With PBE0-D3(BJ)/SMD//B3LYP-D4 with no outer waters, we obtain for the ligand substitution reaction [In(NH3)3(H2O)3]³⁺ + NH3 → [In(NH3)4(H2O)2]³⁺ + H2O in water (remark: the same calculation in ωB97M-V/SMD missed its lab check; the method's mean absolute error on like measurements is 8.8 log units) a common logarithm of the equilibrium binding constant at 25 °C of 7.0.